Within a collision-limit estimate on CCSD(T)//PBE0-D3(BJ), the gas-phase reaction InH2(tBu) → InH2 + tBu (remark: not checked against measurements) is found to have a maximum possible log10 k∞ at 200 °C, k∞ in s⁻¹ of -6.4, a maximum possible log10 k∞ at 300 °C, k∞ in s⁻¹ of -2.1 and a maximum possible log10 k∞ at 400 °C, k∞ in s⁻¹ of 0.9.
Within PBEsol on r2SCAN+rVV10 geometries, a slab model of the orthorhombic Pca21 ZrO2 (001) surface (free-standing, 6 cation layers) (polar direction c, 1×2 lateral cell, positive face capped with 2 OH⁻ and negative face with 2 H⁺, 2 Al atoms on the Zr sublattice and 1 vacant O site per 53 Å² cell, dopants confined to the outermost cation layer of the positive-polarity face) (remark: not checked against measurements; includes a lasting rearrangement of the host) is found to have a reaction energy for Al doping from corundum with monoclinic ZrO2 as the by-product of 0.382 eV per Al.
a single Mo adatom on the Mo/Ta(110) surface alloy with 25% Mo in the top layer was studied in PBEsol (remark: the same calculation in r2SCAN+rVV10 missed its lab check on metal adatoms; the added element's arrangement is assumed), where its energy of adsorption from the free atom (negative for stable adsorption) equals -6.068 eV.
Within RPBE on r2SCAN geometries, Mo migration by the vacancy mechanism in NiSi in Pnma (on Ni's site, paired with a vacancy of Ni, axes b < a < c) (remark: the same calculation in r2SCAN missed its lab check) is found to have an extrinsic diffusion activation energy (fixed vacancy concentration) of 1.85 eV.
Within LAK on r2SCAN geometries, an O atom (neighbours Ga at 1.83 Å (which has 4 O), Zn at 2.07 Å (4 O), Zn at 2.07 Å (4 O), Zn at 2.08 Å (3 O); 3.25 Å from the defect) at an O vacancy (charge +1; the missing O was bonded to 2 Ga and 1 Zn; nearest metals Ga at 1.5 Å, Ga at 2.0 Å, Zn at 2.1 Å, Ga at 3.3 Å and Ga at 3.4 Å) in amorphous Ga-Zn oxide (Ga:Zn = 1:1) (remark: a learned potential made the glass; this form is never the stable one in HSE06) is found to have a spin-up minus spin-down s-electron count in the atomic PAW sphere of 0.004 electrons and an on-site p spin magnetisation within the PAW radius of 0.051 electrons.
Within r2SCAN with a full core hole, an O atom (neighbours Ga at 1.86 Å (which has 4 O), Ga at 1.88 Å (4 O), Ga at 1.94 Å (6 O)) in amorphous form of Ga2O3 (quenched sample no. 2, free of defects, convolved with a 1 eV broadening function, energies calibrated on the observed peak of ZnO) (remark: not checked against measurements; a learned potential made the glass) is found to have an O K-edge absorption cross section at the 1st of 4 peaks of 1.20 Mb, an oxygen K-edge photoabsorption cross section at peak 2 of 4 of 1.11 Mb, an oxygen K-edge X-ray absorption cross section at peak 3 of 4 of 0.36 Mb and an O K-edge NEXAFS peak height (absolute cross section, 4th of 4 peaks) of 0.37 Mb.
Within r2SCAN+rVV10, a surface O atom (bonded to Ti, and to Hf of the adsorbate; accepting an H bond from O; 0.2 Å above the adsorbate-free surface's top heavy atom) beside reacted HfCp(NMe2)3 (turned into C11H24HfN3 (with H from the slab, on O)) on hydroxylated anatase TiO2(001) slab with 4.7 terminally bound OH per nm² of surface (θ = 0.78 nm⁻²) (remark: the real surface's full reconstruction is left out; other products may be lower) is found to have an O–Ti bond length of 1.76 Å, an O–Hf bond length to the adsorbate of 2.33 Å and a length of the hydrogen bond accepted from oxygen, measured between H and the acceptor of 1.66 Å.
Within r2SCAN, polar orthorhombic (Pca21) Hf0.75Zr0.25O2 with Sc on 6.25% of the cation sites and compensating vacancies on 1.56% of the O sites (stress-free, one quasi-random Hf23Zr7Sc2O63 cell, single domain, axis 1 the long one and 3 along the polarization as counted from fluorite) (remark: not checked against measurements) is found to have a piezoelectric constant e33 of -1.15 C m⁻², a piezoelectric constant e31 of -1.58 C m⁻², a piezoelectric constant e32 of -1.41 C m⁻², a piezoelectric constant e15 of -0.25 C m⁻² and a piezoelectric constant e24 of 0.63 C m⁻².